Calculated properties

Within HSE06 ΔSCF on r²SCAN+rVV10 geometries, a surface O atom (bonded to 2 Hf, and to C of the adsorbate; 0.1 Å above the adsorbate-free surface's top heavy atom; O-Hf 2.41 to 2.43 Å, O-adsorbate C 1.24 Å) beside reacted hexafluorobutadiene (split into C4F4 (on Hf and O) and 2 × F (on Hf)) on bare (001) surface of monoclinic HfO2 (adsorbed at an areal density of 0.95/nm²) (remark: its lab check passed, but had no case like this; the surface is metastable, as it has a lower form; other products may be lower; less sure, as electrons probably drifted into a level that the hole pulls down) is found to have an O 1s core-level binding energy (CLBE, from the surface's pre-adsorption vacuum level, aligned to one measured peak) of 539.35 eV and an oxygen 1s core-electron binding energy shift (ΔCEBE) from the same level in the substrate of 3.31 eV.
An O atom (in a molecule with no bond to the surface; bonded to B and C; accepting an H bond from O; one of 3 alike) of intact adsorbed B(OEt)3 on hydroxylated α-cristobalite SiO2(101) (single silanols, 4.9 OH/nm²) (adsorbed at an areal density of 0.61/nm²) was studied in PBEsol ΔSCF on r²SCAN+rVV10 geometries (remark: its lab check passed, but had no case like this), where its O 1s core-level binding energy (CLBE, from the surface's pre-adsorption vacuum level, aligned to one measured peak) equals 538.90 eV and its oxygen 1s core-electron binding energy shift (ΔCEBE) from the same level in the substrate equals 0.96 eV.